First-principles data

Calculations on a substitutional nitrogen impurity at the oxygen site adjacent to a substitutional aluminum impurity at the silicon site in alpha-quartz SiO₂ (space group P3₂21, No. 154) (charge +1, spin 1/2, about C1 symmetry, nucleus: O with 1 N at 1.34 Å and 1 Si at 1.73 Å, 1.34 Å from the atom with the most spin) with HSE06 yield an isotropic ¹⁷O hyperfine coupling a of -32.1 MHz, an axial ¹⁷O hyperfine coupling b (A∥ = a + 2b) of -48.7 MHz, a quadrupole coupling eQVzz/h of ¹⁷O of -13.1 MHz, a field-gradient asymmetry η of 0.44, a net spin on the atom (in its Voronoi cell) of 0.265 electrons and a net s spin on the atom (in its PAW sphere) of 0.005 electrons.

Calculations on single Sb atom on free-standing monolayer 1H-MoS₂ with a single Mo vacancy with rev-vdW-DF2 on r2SCAN+rVV10 geometries (remark: not checked against measurements; a trap on the path costs more to leave; assumes that the spin changes freely; leaving the opening costs more) yield a barrier to pass through the sheet from where it lands of 1.28 eV.

Calculations on the reaction SiH4* + Cl* → SiH3* + HCl* on Co/Si-terminated CoSi(100) precovered with 8.5 Cl per nm² (A = 1.17 nm²) with harmonic transition-state theory on rev-vdW-DF2 (remark: this method missed its lab check on clean surfaces' barriers; the surface itself rearranges; the layer rearranges into a higher form than its reference, and a lower one may exist; the barrier may be too high, as the path starts above the reactants' lowest state) yield a log10 of the forward rate constant in s⁻¹ (200 °C, per site at unit coverages) of -9.9, a log10 of the forward rate constant in s⁻¹ (300 °C, per site at unit coverages) of -6.4 and a log10 of the forward rate constant in s⁻¹ (400 °C, per site at unit coverages) of -3.9.

Calculations on *CH₃C(CH)CHC(CH₂)CH₂ + *O → *CH₃C(C)CHC(CH₂)CH₂ + *OH on Ru(101̄5) with optB88-vdW//rev-vdW-DF2 (remark: the same calculation in rev-vdW-DF2 missed its lab check) yield an activation barrier from the separately adsorbed reactants of 1.17 eV.

Calculations on an O atom (neighbours Ga at 1.82 Å (which has 4 O), Ga at 1.89 Å (5 O), In at 2.09 Å (5 O); 2.66 Å from the defect) at an O vacancy (charge 0; the missing O was bonded to 1 In, 2 Ga and 1 Zn; nearest metals Ga at 1.6 Å, In at 1.7 Å, Ga at 2.5 Å, Zn at 2.6 Å and In at 3.8 Å) in amorphous 1:2:1 indium-gallium-zinc oxide (spectral broadening 1 eV, measured ZnO peak used as the energy calibration standard) with r2SCAN with a full core hole (remark: such values missed their lab check; a learned potential made the glass) yield an onset of the O K-edge absorption (where the cross-section reaches 0.25 Mb) of 532.30 eV, a centroid of the O K-edge absorption (over 528 to 548 eV) of 538.82 eV, a peak energy of the O K-edge absorption (1st of 2 peaks) of 534.2 eV and a peak energy of the O K-edge absorption (2nd of 2 peaks) of 540.1 eV.

With RPBE, we obtain for nickel at the Σ5 [001](310) symmetrical tilt grain boundary in fcc copper (1.24 solutes per nm² of boundary) (remark: the same calculation in r2SCAN missed its lab check; the solute's site lies off the boundary plane) a segregation energy from its most stable site in bulk Cu (negative if bound) (most stable site) of 0.00 eV.

Calculations on SiH3SiH2 adsorbed on Si-terminated NbSi2(10-12) with RPBE//rev-vdW-DF2 (remark: the same calculation in rev-vdW-DF2 missed its lab check; some starts fell apart, so it may be short-lived) yield a formation energy (against SiH4(g) and H2(g)) of -0.49 eV.

With r2SCAN+rVV10, we obtain for the reaction O-H* + MoCl5 → O-MoCl4* + HCl on hydroxylated m-ZrO₂(1̄11) with 4.5 bridging OH/nm² (supercell area of 1.33 nm²) a Bader charge of the reacting O atom at the transition state of -1.14 e, a Bader charge of the reacting H atom at the transition state of 0.58 e, a Bader charge of the reacting Mo atom at the transition state of 2.25 e and a Bader charge of the reacting Cl atom at the transition state of -0.62 e.